Calculated properties

Co₃NiO₆ (space group No. 146) | GGA-PBE | enthalpy of formation: -1.0 eV per atom
Hf₃S₂Se₂Te₂ (space group No. 12) | vdW-DF2 (remark: doubtful: it includes the strain energy of another functional's geometry) | enthalpy of formation: -1.3 eV per atom
InAlPSb (space group No. 160) | PET-MAD-S 1.6 (machine-learned potential) | enthalpy of formation: -0.3 eV per atom
KAgTe (space group No. 129) | PBE+D3(BJ) (remark: doubtful: it includes the strain energy of another functional's geometry) | enthalpy of formation: -0.6 eV per atom
Cu₂InGaO₄ (space group No. 164) | GGA-PBE | enthalpy of formation: -1.2 eV per atom
CuSn₄ (space group No. 68) | PET-OMat-S (machine-learned potential) | enthalpy of formation: 0.0 eV per atom
ordered In₀.₅Al₀.₅N (space group No. 156) | PET-MAD-S 1.6 (machine-learned potential) | enthalpy of formation: -0.8 eV per atom
YGa₃O₆ (space group No. 146) | GGA-PBE | enthalpy of formation: -2.2 eV per atom